Computed values

amorphous InGaZnO4, O atom (bonded to 1 In, 1 Ga and 2 Zn; to 2 In, 1 Ga and 1 Zn without the defect; 3.69 Å from the defect) at an O vacancy (charge +2; the missing O was bonded to 3 In; nearest metals In at 2.1 Å, In at 2.2 Å, In at 2.2 Å, Zn at 3.0 Å and In at 3.2 Å) / HSE06 on r2SCAN geometries (remark: such values missed their lab check; a learned potential made the glass) / ¹⁷O QCC (C_Q): -4.23 MHz